Simulation summary

We ran r²SCAN on the Σ7 (321)[-111] symmetric tilt grain boundary in bcc Mo (pulled along its normal at 0 K with the lateral lattice held, 30-site bicrystal 2.7 Å across at its narrowest with boundaries 13 Å apart, 450 eV cutoff) and found that its mean lateral stress (at the highest normal stress, tension positive) is 14.8 GPa and its shear stress on the boundary plane (at the highest normal stress) is 0.0 GPa.